| crystal | symmetry | method | remark | result |
|---|---|---|---|---|
| CsTh2Te3 | P63/mmc | DFT-r2SCAN | - | magnetic moment 0.0 μ_B/atom |
| Ti9O2N4 (11-23) | #165 | DFT-r2SCAN | - | r2SCAN molecular adsorption energy of H2 -0.51 eV |
| GaZnHgAgSe4 | #82 | r2SCAN+rVV10 | - | hydrogenic donor binding energy 5.2 meV; a_B* of a hydrogen-like donor 101.4 Å; static dielectric constant for point-charge screening 13.7 |
| MoAl6InAg8F32 (101) | #2 | DFT-r2SCAN | perhaps lowered by a distortion | specific surface energy 0.6 J/m^2 |